Computed values

| Compound | Symmetry | Theory | Result |
|---|---|---|---|
| Ni₁₄RhGa | Amm2 | r²SCAN | DOS at E_F 1.13 per eV per atom |
| CuGaZrSe₃ | Cmcm | r2SCAN with spin–orbit coupling | VB spin splitting 0.00 meV; valence-band spin-splitting constant 0.00 eV Å; conduction band spin-splitting energy 0.00 meV; spin-splitting coefficient α for conduction electrons 0.00 eV Å |